First-principles data

non-crystalline SiO₂ with 4.1 surface OH groups per square nanometer, tricarbonyl(cycloheptatriene)molybdenum adsorbed on a full inhibitor layer of acetic acid (bound by AcOH + OH* → C2H3O2* + H2O; 3.4 per nm²), less one molecule per cell,, 1.45 nm² supercell, gas pressure 10 Pa / transition-state theory on optB88-vdW//r2SCAN+rVV10 (remark: not checked against measurements; one patch of a glass that a learned potential made; the slab has a lower form; with estimated vibrations) / log10 of the equilibrium fractional coverage by the intact molecule at 250 °C, ignoring reactions -5.2